DFT results

1. SrY2S3 [P-3m1], (11-20) surface, 5.9 Å film: r²SCAN+SOC DOS within ~0.2 eV of EF 0.477 states/eV per atom
2. Pt5In [Cmmm]: r²SCAN+D3(BJ)+SOC DOS within ~0.2 eV of EF 0.865 states/eV per atom
3. PdAu2Sn2Sb2(010) [C2/m], 10.6 Å slab: HSE DOS within ~0.2 eV of EF 0.389 states/eV per atom
4. PdTeI(001) [P4_2/mmc], 11.2 Å slab: GGA-PBEsol DOS within ~0.2 eV of EF 0.241 states/eV per atom
5. indium(I) selenide(10-11) [P-3m1], 8.9 Å slab: LDA (VWN) DOS within ~0.2 eV of EF 0.367 states/eV per atom
6. YbNiC2 [Amm2]: mBEEF (remark: 4f moments left out) DOS within ~0.2 eV of EF 0.089 states/eV per atom, largest atomic spin magnetic moment 0.000 Bohr magnetons
7. Mn2Co3Al [Cmmm]: HSE DOS within ~0.2 eV of EF 0.461 states/eV per atom, spin polarisation of the electronic states near the Fermi level -38.56 %, largest atomic spin magnetic moment 3.529 Bohr magnetons
8. Sc3RhNi2 [P4/mmm]: r²SCAN+rVV10 DOS within ~0.2 eV of EF 0.505 states/eV per atom